DFT results

[optB88-vdW//rev-vdW-DF2] AlH₂(CH₃) at Al-terminated ZrAl₃(110) (D0₂₃ phase) (remark: the same calculation in rev-vdW-DF2 missed its lab check on binding energies): harmonic Gibbs free energy of adsorption at 10 Pa and 200 °C = -0.81 eV, harmonic Gibbs free energy of adsorption at 10 Pa and 300 °C = -0.55 eV, harmonic Gibbs free energy of adsorption at 10 Pa and 400 °C = -0.28 eV
[optB88-vdW//rev-vdW-DF2] RuO₂(ads) on RuAl(110) with Al/Ru termination (remark: the same calculation in rev-vdW-DF2 missed its lab check on binding energies): harmonic Gibbs free energy of adsorption at 10 Pa and 200 °C = -3.91 eV, harmonic Gibbs free energy of adsorption at 10 Pa and 300 °C = -3.62 eV, harmonic Gibbs free energy of adsorption at 10 Pa and 400 °C = -3.34 eV
[rev-vdW-DF2] cyclo-C(CH₂CH₃)CH₂CH₂CH₂CH_ads at the Ir(100) surface (remark: this method missed its lab check on binding energies): harmonic Gibbs free energy of adsorption at 10 Pa and 200 °C = -0.50 eV, harmonic Gibbs free energy of adsorption at 10 Pa and 300 °C = -0.21 eV, harmonic Gibbs free energy of adsorption at 10 Pa and 400 °C = 0.08 eV
[r2SCAN+rVV10//rev-vdW-DF2] TiCl4 adsorbed on Si/Ti-terminated Ti5Si3(0001) (remark: the same calculation in rev-vdW-DF2 missed its lab check on binding energies; run without spin, with rev-vdW-DF2's change with spin added; the program warned about an electronic state): harmonic Gibbs free energy of adsorption at 10 Pa and 200 °C = -1.61 eV, harmonic Gibbs free energy of adsorption at 10 Pa and 300 °C = -1.35 eV, harmonic Gibbs free energy of adsorption at 10 Pa and 400 °C = -1.09 eV
[RPBE//rev-vdW-DF2] adsorbed AlH(CH₃)₂ on Al-terminated Ni₂Al₃(10-11) (remark: the same calculation in rev-vdW-DF2 missed its lab check on binding energies): harmonic Gibbs free energy of adsorption at 10 Pa and 200 °C = -0.03 eV, harmonic Gibbs free energy of adsorption at 10 Pa and 300 °C = 0.22 eV, harmonic Gibbs free energy of adsorption at 10 Pa and 400 °C = 0.48 eV
[r2SCAN+rVV10//rev-vdW-DF2] CH2CNH adsorbed on Al-terminated NiAl(100) (remark: the same calculation in rev-vdW-DF2 missed its lab check on binding energies): harmonic Gibbs free energy of adsorption at 10 Pa and 200 °C = -2.24 eV, harmonic Gibbs free energy of adsorption at 10 Pa and 300 °C = -1.95 eV, harmonic Gibbs free energy of adsorption at 10 Pa and 400 °C = -1.67 eV
[r2SCAN+rVV10//rev-vdW-DF2] cyclo[CH₂CH₂CH₂CH₂CH₂CH₂CH₂CH₂] adsorbed on an Al/Cu-terminated η2-CuAl(001) slab (axes b < c < a) (remark: the same calculation in rev-vdW-DF2 missed its lab check on binding energies): harmonic Gibbs free energy of adsorption at 10 Pa and 200 °C = 0.60 eV, harmonic Gibbs free energy of adsorption at 10 Pa and 300 °C = 0.84 eV, harmonic Gibbs free energy of adsorption at 10 Pa and 400 °C = 1.08 eV
[optB88-vdW//rev-vdW-DF2] ZnCl₂(ads) on W(110) (remark: the same calculation in rev-vdW-DF2 missed its lab check on binding energies; some starts fell apart, so it may be short-lived): harmonic Gibbs free energy of adsorption at 10 Pa and 200 °C = -1.10 eV, harmonic Gibbs free energy of adsorption at 10 Pa and 300 °C = -0.88 eV, harmonic Gibbs free energy of adsorption at 10 Pa and 400 °C = -0.66 eV